DFT results

Crystal & Symmetry & Method & Result \\
\hline
thallium indium sulfide (TlInS) & P2$_1$/m & r²SCAN+rVV10 & 6s-projected local density of states at the Fermi level per eV per thallium atom 0.002; 6p-projected local density of states at the Fermi level per eV per thallium atom 0.013; 5s-projected local density of states at the Fermi level per eV per indium atom 0.005; 5p-projected local density of states at the Fermi level per eV per indium atom 0.010; 3p-projected local density of states at the Fermi level per eV per sulfur atom 0.003 \\
intermetallic Ba$_2$MgRh$_4$Sn$_3$ & P$\bar{4}$m2 & r2SCAN & 5d-projected local density of states at the Fermi level per eV per barium atom 0.44; 4d-projected local density of states at the Fermi level per eV per rhodium atom 0.42; 5s-projected local density of states at the Fermi level per eV per tin atom 0.053; 5p-projected local density of states at the Fermi level per eV per tin atom 0.43 \\
intermetallic ThPdIn & P$\bar{6}$2m & r2SCAN & 6d-projected local density of states at the Fermi level per eV per thorium atom 0.68; 5f-projected local density of states at the Fermi level per eV per thorium atom 0.16; 4d-projected local density of states at the Fermi level per eV per palladium atom 0.10; 5s-projected local density of states at the Fermi level per eV per indium atom 0.019; 5p-projected local density of states at the Fermi level per eV per indium atom 0.30 \\
scandium iridium silicide (Sc$_3$Ir$_2$Si$_4$) & C2/m & r2SCAN & 3d-projected local density of states at the Fermi level per eV per scandium atom 0.72; 5d-projected local density of states at the Fermi level per eV per iridium atom 0.42; 3p-projected local density of states at the Fermi level per eV per silicon atom 0.19 \\
Sc4Ag & C2/m & r2SCAN & 3d-projected local density of states at the Fermi level per eV per scandium atom 1.05; 4d-projected local density of states at the Fermi level per eV per silver atom 0.094 \\
intermetallic DyIrIn & P$\bar{6}$2m & r2SCAN & 5d-projected local density of states at the Fermi level per eV per dysprosium atom 0.62; 5d-projected local density of states at the Fermi level per eV per iridium atom 0.45; 5s-projected local density of states at the Fermi level per eV per indium atom 0.044; 5p-projected local density of states at the Fermi level per eV per indium atom 0.53 \\
LaRh$_6$Ge$_3$Sb & P$\bar{6}$m2 & r2SCAN & 5p-projected local density of states at the Fermi level per eV per antimony atom 0.17 \\
Nb2VGe6 & C222 & r2SCAN & 4d-projected local density of states at the Fermi level per eV per niobium atom 0.68; 3d-projected local density of states at the Fermi level per eV per vanadium atom 1.10; 4s-projected local density of states at the Fermi level per eV per germanium atom 0.021; 4p-projected local density of states at the Fermi level per eV per germanium atom 0.11 \\